Computed values

r²SCAN predicts that GaVO4 (space group I-4, No. 82) has a volume of 19.4 Å³ per atom. r²SCAN gives NaCd (space group Fd-3m, No. 227) a volume of 23.9 Å³ per atom. r²SCAN gives BaOsB (space group P4/nmm, No. 129) a volume of 26.2 Å³ per atom. r²SCAN gives Ho6As5Br (space group C2/m) a volume of 24.1 Å³ per atom.